Q: What does LDA give for rhombohedral CdGeO₃ [R3̄c, No. 167]?
A: The hole mass (harmonic mean over directions) is 1.709 m_e.

Q: What does PBEsol+D3(BJ) give for monoclinic C₁₂H₈AgN₅O₃ [C2, No. 5] (external pressure of 4 GPa)?
A: The hole mass (harmonic mean over directions) is 3.348 m_e.

Task: estimate the PBEsol result for orthorhombic F₃GaH₃N [Aem2, No. 39] (+1.5% (010) biaxial strain) (remark: doubtful).
Answer: hole mass (harmonic mean over directions) 4.600 m_e

Task: estimate the r²SCAN+rVV10 result for W2Mo2SeTe7 [P3m1] (+2% uniaxial strain along [1-100]).
Answer: hole mass (harmonic mean over directions) 1.296 m_e, energy relative to the unstrained cell 3.866 meV/atom and uniaxial stress, positive in tension 2.485 GPa